DFT results

| Crystal | Space group | Method | Remark | Transverse speed of sound in a polycrystal [km/s] | Elastic Debye temperature [K] |
|---|---|---|---|---|---|
| Hg3Te2S | C2 | PET-OMAD-S+D3(BJ) (machine-learned potential) | - | 1.303 | 146.8 |
| Cs2SeTeS | Cc | MACE-MPA-0 (machine-learned potential) | - | 1.127 | 106.3 |
| Mo5NbW | Pm | PET-MAD-S 1.6 (machine-learned potential) | - | 2.811 | 369.7 |
| ordered Cs0.5K0.25Rb0.25Mg0.5Cd0.5Sb | Fmm2 | MACE-MPA-0 (machine-learned potential) | - | 1.589 | 158.6 |
| Cr2SbTe6 | P-31m | PBEsol | not the ground state | 1.537 | 172.0 |
| Sr4CrMoO8 | Cmmm | PBEsol | doubtful | 3.534 | 495.8 |
| ordered KAl0.5Ga0.5Se2 | C2 | PET-OMat-S+D3(BJ) (machine-learned potential) | - | 1.768 | 191.0 |
| Y6Ni6Al2Ga | Immm | PET-OMat-S (machine-learned potential) | - | 2.315 | 291.3 |